First-principles data

[r2SCAN+rVV10] cadmium hafnate (space group R3c, #161) (remark: this method missed its lab check): calculated electronic band gap = 3.05 eV
[rev-vdW-DF2] clean Mo(110) single-crystal surface, ordered monolayer of the alkyne C14H26 (R-C≡CH → RCC* + ½ H2, R = dodecyl) (remark: this kind of calculation missed its lab check): surface coverage that minimizes the energy per molecule (out of 3.58, 4.09 and 4.77) = 3.58 molecules/nm²
[DFT (r2SCAN)] nickel monosilicide (space group Pnma, #62), migration of the Cu interstitial, cell setting with b < a < c (remark: not checked against measurements): migration energy along [010] = 1.52 eV, migration barrier within the (100) plane = 1.63 eV, Em (3D) = 1.71 eV, transition-state solution energy of Cu, highest saddle, vs. elemental bulk Cu = 3.26 eV, energy cost of the true interstitial over the most stable form, where it replaces a host atom on its site = 0.27 eV, diffusion barrier between interstitial sites, excluding paths that rest on a host atom's site = 1.37 eV
[LAK ΔSCF on r2SCAN geometries] amorphous multicomponent oxide with In, Ga and Zn cations in a mole ratio of 2:1:1, Zn atom (neighbours O at 1.94, 1.94, 2.00 and 2.00 Å; nearest metal Ga at 3.02 Å), quenched structure 1, no defects (remark: not checked against measurements; a learned potential made the glass): XPS chemical shift ΔEb of the Zn 2p level relative to its mean in the defect-free film = -0.46 eV
[HSE06 on r2SCAN geometries] amorphous InGaZnO4 of low density (5.24 g/cm³), In atom (neighbours O at 2.06, 2.16, 2.18, 2.19, 2.24 and 2.28 Å; nearest metal Zn at 3.01 Å; 4.04 Å from the defect) at an O vacancy (charge +1; the missing O was bonded to 1 Ga and 2 Zn; nearest metals Ga at 1.5 Å, Zn at 1.8 Å, Zn at 2.1 Å, Zn at 3.4 Å and Ga at 3.6 Å) (remark: not checked against measurements; a learned potential made the glass; this method's Ga and In couplings were 30 to 70% too small in two measured radicals; the isotropic part lacks core polarization; this form is never the stable one in HSE06): a_iso(¹¹⁵In) = 74.4 MHz, A_min(¹¹⁵In) (hyperfine principal value of smallest magnitude) = 70.5 MHz, ¹¹⁵In A-tensor principal value (middle by absolute value) = 70.9 MHz, principal hyperfine parameter Aii of ¹¹⁵In (largest in magnitude) = 81.7 MHz
[r2SCAN+rVV10] baddeleyite-type (P21/c) Hf₀.₅Zr₀.₅O₂ with 12.5% Mo substitution and 6.25% charge-compensating vacancies, both as a share of cation sites, unstressed, disorder represented by a single Zr₁₄Hf₁₂Mo₄O₆₄ quasirandom cell (remark: not checked against measurements): direction-averaged optical permittivity = 4.98
[r2SCAN+rVV10] amorphous Si₃N₄ film surface with NH₂ and NH site densities of 4.3 and 4.3 nm⁻², respectively, dichlorobis(cyclopentadienyl)hafnium adsorbed on a full inhibitor layer of acetylacetone (enol) (bound by Hacac + NH2* → C5H7O2* + NH3; 3.4 per nm²), 1.16 nm² periodic slab model (remark: one patch of a glass that a learned potential made; the slab has a lower form): shortest distance from the molecule's H to an inhibitor's O = 2.27 Å, height of the precursor's Hf relative to the undisturbed layer's topmost non-H atom = 2.4 Å, Bader net charge of the adsorbate = 0.01 e
[harmonic transition-state theory on rev-vdW-DF2] elementary step CH₃CH₂CH₂* → CH₃CH₂CH* + H* at the Al/Sc-terminated (111) surface of Al₃Sc (remark: this method missed its lab check on barriers): log10(kf/s⁻¹) at 200 °C = 4.6, log10(kf/s⁻¹) at 300 °C = 6.0, log10(kf/s⁻¹) at 400 °C = 7.1, 300 °C reverse rate constant per site at unit coverages, log10(k/s⁻¹) = 2.2
[ωB97M-V/SMD//B3LYP-D4 with 12 explicit outer waters plus a DLPNO-CCSD(T) correction found without them] the aqueous equilibrium [Zn(OH)3(H2O)]⁻ ⇌ [Zn(OH)4]²⁻ + H⁺ (remark: the same calculation in ωB97M-V/SMD missed its lab check; the method's mean absolute error on like measurements is 1.9 log units): −log Ka at 25 °C = 13.0
[rev-vdW-DF2] elementary step SiF₂* → SiF* + F* at the Si/Ti-terminated (0001) surface of Ti₅Si₃ (remark: this method missed its lab check; the program warned about an electronic state; the barrier may be too low, as DFT didn't follow the whole path): Ea from the adsorbed reactant = 0.55 eV, ETS relative to the gas-phase reactant = -2.14 eV
[r2SCAN + Boltzmann transport (3- and 4-phonon and isotope scattering)] zinc-blende cadmium telluride (space group F4̄3m, #216), RTA solution of the Boltzmann transport equation at 300 K: phonon frequency at 10% cumulative lattice thermal conductivity = 0.27 THz, phonon frequency at 50% cumulative lattice thermal conductivity = 0.74 THz, phonon frequency at 90% cumulative lattice thermal conductivity = 1.7 THz
[HSE06 on r2SCAN geometries] α-quartz SiO2(0001) with 9.7 F per nm², recoil ejection of O from the surface, O knocked outward at 0° to the surface normal, starting 1.87 Å below the highest atom, 2 O-Si bonds to the substrate, 1.44 nm² supercell at 0 K (remark: not checked against measurements): unrelaxed removal energy of neutral O (all atoms fixed) = 9.28 eV
[DFT (r2SCAN)] amorphous In-Ga-Zn oxide (In:Ga:Zn = 3:1:2), In atom (bonded to 6 O; 3.38 Å from the defect) at interstitial H (charge +1; as a hydroxyl; nearest metals In at 2.6 Å, In at 2.7 Å, In at 2.8 Å, Ga at 2.8 Å and In at 2.9 Å) (remark: not checked against measurements; a learned potential made the glass; without the cell's charged background, about 0.2 eV higher per unit of positive charge; with the core hole its sign may differ): In 1s XPS binding energy shift (initial-state approximation) referenced to the mean of all In sites in the defect-free film = 0.15 eV, initial-state In 1s core-level shift (CLS) from the same atom's binding energy in the pristine structure = 0.18 eV
[DFT (r2SCAN)] N at the Mo(110)/α-quartz SiO₂(0001) coincidence interface with O-terminated SiO₂, energetically preferred site, 1.19 nm² of interface per solute atom, 17:6 surface cells matched at 4.7°, mismatch strain of -0.9% and -4.3% taken up by SiO₂ (remark: an idealized interface, with no sites tried inside the SiO2; the partner has distorted): closest N-Mo separation at the solute atom = 1.94 Å, closest N-O separation at the solute atom = 2.53 Å, net Bader charge of the N solute = -1.44 e, V_Voronoi of the N solute = 10.5 Å^3
[DFT-LDA] Ruddlesden-Popper Sr₂TiO₄ with 2 Ti replaced by Zr per 4 formula units, lowest arrangement found, stress-free, space group P21/c, the ideal Ruddlesden-Popper cell's axes a ≤ b (remark: the same calculation in PBEsol on the r2SCAN+rVV10 structure missed its lab check): electronic dielectric constant along a = 4.62, high-frequency dielectric constant along b = 4.62, cc component of the high-frequency dielectric tensor ε∞ = 4.53
[PBEsol ΔSCF on r2SCAN+rVV10 geometries] hydroxylated α-Al2O3(0001), with 15.3 bridging OH per nm², surface O atom (bonded to 2 Al, and to Si of the adsorbate; accepting an H bond from O; 0.2 Å above the adsorbate-free surface's top heavy atom) beside the adsorbed product of the step O-H* + SiPh(OMe)3 → O-SiPh(OMe)2* + MeOH, coverage 0.73 per nm² (remark: its lab check passed, but had no case like this; the product may have lower forms): O 1s core-level binding energy (CLBE, from the surface's pre-adsorption vacuum level, aligned to one measured peak) = 535.34 eV, XPS chemical shift of O 1s from the substrate component = 1.00 eV
[ωB97M-V//ωB97X-D3(BJ)] WO₂⁺ + O dissociation pathway of isolated WO₃⁺ (remark: not checked against measurements): D(0 K) = 3.80 eV
[LAK on r2SCAN geometries] amorphous In-Ga-Zn oxide (In:Ga:Zn = 3:2:1), O atom (bonded to 3 In and 1 Ga; 2.60 Å from the defect) at an O vacancy (charge 0; the missing O was bonded to 2 In and 2 Ga; nearest metals In at 2.1 Å, In at 2.1 Å, Ga at 2.1 Å, Ga at 2.4 Å and In at 3.5 Å) (remark: such values missed their lab check; a learned potential made the glass): NQCC C_Q for ¹⁷O = -3.38 MHz
[rev-vdW-DF2] CCHCH(O)CHCC adsorbed on Ru(10-11) (remark: this method missed its lab check): formation energy referenced to gas-phase CH₄, H₂O and H₂ = 5.49 eV
[r2SCAN+rVV10] Hf₀.₅Zr₀.₅O₂ + 6.25 at.% B (cation basis), orthorhombic Pbca, antipolar, with 1.56% of O sites empty to balance the dopant charge, unstressed, disorder represented by a single Hf₁₅Zr₁₅B₂O₆₃ quasirandom cell: crystal volume per cation-sublattice site = 33.24 Å^3
[RPBE at r2SCAN's lattice] c-silicon, Au–O complex (Au_Si–Oᵢ), charge 0, Cs symmetry, local vibrational mode: the highest of 2, an asymmetric Si-O-Si stretch: vibrational wavenumber in the harmonic approximation using a cell with 64 sites and a single k point = 1037 cm-1
[rev-vdW-DF2 on r2SCAN+rVV10 geometries] a-ZrSiO₄, reaction Si-O + H2O → Si-OH + H-O of one molecule with one Si-O bond, at a representative 1.67 Å Si–O bond, with the attacked Si coordinated by 4 O, and the leaving O by 1 Si and 2 Zr at 126° and 129° to that bond (remark: barely checked against measurements; a learned potential made the glass; other bonds change too; probably about 0.2 eV too low, to judge by coupled cluster on molecules; the search is unsure in glasses with a metal; the attacked bond doesn't fully break): barrier height ΔE‡ relative to the infinitely separated molecule and glass = 1.22 eV
[r2SCAN+rVV10] lithium- and hafnium-codoped wurtzite AlN, with 4.17% and 8.33% of cation sites occupied, respectively, unstressed, disorder represented by a single Al₄₂Hf₄Li₂N₄₈ quasirandom cell: c-axis longitudinal speed of sound under open-circuit conditions = 9.23 km s⁻¹
[vdW-DF2] acetic acid adsorbed on bare β-Mo2N(001), 0.69 intact molecules per nm² (remark: the same calculation in r2SCAN+rVV10 missed its lab check; the surface is metastable, as it has a lower form): adsorption energy (negative if bound) = -1.25 eV
[r2SCAN + spin-orbit coupling] TaNiB2 (space group Pnma), r2SCAN structure, axes b < a < c: mean Fermi velocity vF = 4.21 ×10⁵ m/s
[r2SCAN+rVV10] hexagonal GaN (layered, basal planes fixed flat) with site occupancies of 2.08% Mg (cation) and 2.08% O (anion), unstressed, disorder represented by a single Ga₄₇MgN₄₇O quasirandom cell: average Bader charge per Ga atom = 1.71 e, average Bader charge per Mg atom = 1.72 e, average Bader charge per N atom = -1.72 e, average Bader charge per O atom = -1.44 e
[PBEsol at r2SCAN's lattice] HZO (space group Pc, #7), vacancy–H complex (V_O–Hᵢ), polar orthorhombic phase, Hf and Zr in alternate (001) planes, charge +1, at a 3-fold site of O, C1 symmetry, local vibrational mode: the 2nd highest of 3 (remark: the H fills the vacancy; the structure may be metastable in r2SCAN): harmonic wavenumber = 939 cm-1
[binary-encounter-Bethe (BEB) theory on Hartree-Fock orbitals with an ωB97M-V threshold] gaseous InCl3, name: indium trichloride (remark: not checked against measurements): Maxwellian electron-impact ionization rate coefficient at Te = 2 eV = 1.9e-16 m³/s, Maxwellian electron-impact ionization rate coefficient at Te = 3 eV = 2e-15 m³/s, Maxwellian electron-impact ionization rate coefficient at Te = 5 eV = 1.5e-14 m³/s, Maxwellian electron-impact ionization rate coefficient at Te = 10 eV = 8.6e-14 m³/s
[hybrid DFT (HSE06)] CuAu-ordered GaAlAs₂, N interstitial defect (Nᵢ), ordered phase of the alloy: shortest N–As separation, defect charge +1 = 1.79 Å, shortest N–As separation, defect charge 0 = 1.82 Å, shortest N–Al separation, defect charge -1 = 1.79 Å
[PBE0-D3(BJ)//ωB97X-D3(BJ)] unimolecular decomposition of Se(CF₃)Cl(g) to Se(CF₃)(g) and Cl(g) (remark: not checked against measurements): energy required to break the bond at T = 0 K = 2.63 eV
[r2SCAN+rVV10//rev-vdW-DF2] Al(CH₃CH(CH₂)CH₃)(CH₃)* → Al(CH₃)* + CH₃CH(CH₂)CH₃* on the Al-terminated γ-TiAl(110) surface (remark: the same calculation in rev-vdW-DF2 missed its lab check; no saddle, as the path falls straight to the products; the slab's lower magnetic state isn't used): E_max(proposed path) − E(adsorbed reactant) = 0.07 eV
[DFT (PBEsol)] TiO₂:Dy (rutile, 2 Dy_Ti + 1 V_O in 16 f.u.), space group P1, lowest-energy configuration sampled, fully relaxed at zero pressure, a ≤ b in the parent rutile frame (remark: the same calculation in r2SCAN+rVV10 missed its lab check; the rutile cell is partly reconstructed; the rutile cell can't hold a distortion that may lower it; the cell is polar, so this may be a frozen ferroelectric's response; undoped rutile TiO2 comes out much too soft): soft-mode frequency (E ∥ a) = 59 cm-1, b-axis soft-mode frequency = 69 cm-1, c-axis soft-mode frequency = 59 cm-1, Δε_soft/ε_ion along a = 0.11, ratio of the soft-mode dielectric strength to the ionic permittivity along b = 0.11, fractional soft-mode contribution to ε_ion along c = 0.29